rev-vdW-DF2//r2SCAN+rVV10 predicts that the etch step (*O)3Si(OH) + COF2(g) → (*O)3SiF + COF(OH)(g) (COF2 replacing OH) on OH-covered SiO₂ (101) surface (α-cristobalite model) with 4.9 (Si-O)3Si-OH groups per nm² (1.63 nm² cell) (remark: not checked against measurements) has a binding energy of the reactant on the surface before reaction (negative if bound) of -0.35 eV, an energy change of reaction, separated reactants to products after desorption of -0.69 eV, a reaction energy to the adsorbed products, referenced to the separated reactants, excluding desorption of -1.38 eV and a product desorption energy of 0.69 eV.
RPBE//r2SCAN+rVV10 predicts that the etch step (*Ge)(*Si)SiF2 + F2(g) → (*Si)SiF3 + *GeF (F2 breaking the Si-Ge back bond; once the site has reacted with 1 F2; Ge in place of one of the site's Si neighbours) on silicon (100)-(2×1) with a single fluorine on each dimer atom (1.18 nm² cell) (remark: not checked against measurements) has a binding energy of the reactant on the surface before reaction (negative if bound) of 0.16 eV and a reaction energy from the separated reactants to the product, at the best site found of -6.17 eV.